Calculated properties

| Formula | Space group | Case | Method | Remark | Result | experiment |
|---|---|---|---|---|---|---|
| Rb2NbO3F | I4mm | - | PBEsol | - | directionally averaged hole effective mass (harmonic mean) 1.649 m₀ | - |
| La4Ga2O | I4/mmm | - | r2SCAN | - | mean density of states in a window of roughly ±0.2 eV centred on E_F 0.615 states/eV per atom | - |
| Au2SnS3 | Cc | - | PBEsol+D3(BJ) | - | directionally averaged hole effective mass (harmonic mean) 0.894 m₀ | - |
| ZnCdHgAsI3 | Pm | - | r2SCAN+D3(BJ) | doubtful: it includes the strain energy of another functional's geometry | energy relative to the composition-weighted average of Cd2HgAsI3 and Zn2HgAsI3 in their Pm forms -2.228 meV per atom | - |
| HfPbO4 | I41md | - | HSE06 | - | cell volume per atom 13.1 Å^3/atom | - |
| LaTa2Ge2 | I4/mmm | - | r2SCAN | - | mean density of states in a window of roughly ±0.2 eV centred on E_F 0.299 states/eV per atom; ħω_p (directional average) 3.715 eV; ab-plane unscreened plasma frequency 4.309 eV; ħω_p,c 2.069 eV; direction-averaged ρλ 22.17 10⁻¹⁶ Ω m²; ρ_0λ within the basal plane 16.89 10⁻¹⁶ Ω m² | - |
| ZrSi3C4 | P-4m2 | - | PBEsol | doubtful: the cell is unstable against strain in DFT | elastic tensor component C11 403.3 GPa; elastic tensor component C12 41.13 GPa; elastic tensor component C13 131.8 GPa; elastic tensor component C33 330.3 GPa; elastic tensor component C44 -60.82 GPa | - |
| NbTaSi2C4 | P3m1 | -2.4% uniaxial strain along [11-20], other dimensions held | PBEsol | - | mean density of states in a window of roughly ±0.2 eV centred on E_F 0.388 states/eV per atom; energy relative to the unstrained structure 8.698 meV per atom; tension-positive uniaxial stress -9.682 GPa | - |
| SrGa2B2N | I4/mmm | at 5 GPa | HSE06 | - | cell volume per atom 12.9 Å^3/atom | - |
| ordered MgPb2S2.5Se0.5 | Pmm2 | - | r2SCAN | - | cell volume per atom 24.3 Å^3/atom | - |
| Rb4RhO4 | C2/m | - | r2SCAN+rVV10 | - | net magnetization 0.33 μB per atom | - |
| Hf3CN2 | I4/mmm | - | PBEsol | - | cell volume per atom 11.7 Å^3/atom | - |
| scheelite-type YVO4 | I41/a | biaxial ε_∥ = -2%, (100) plane | r2SCAN | - | lowest zone-centre optic mode frequency (negative when imaginary) 154.4 1/cm; mean high-frequency relative permittivity 4.666; directionally averaged long-wavelength refractive index 2.160 | unstrained YVO4 (tetragonal, I41/amd): refractive index 2.1 (single crystal, average index) |
| MgTiGa2 | P4/mmm | - | PBEsol | - | cell volume per atom 15.9 Å^3/atom | - |
| Hf4AuGeC2 | P-6m2 | - | optB86b-vdW | - | cell volume per atom 16.0 Å^3/atom | - |
| TiSnTaSe6 | P3m1 | biaxial ε_∥ = -2%, (10-10) plane | vdW-DF-C09 | - | mean density of states in a window of roughly ±0.2 eV centred on E_F 0.334 states/eV per atom | - |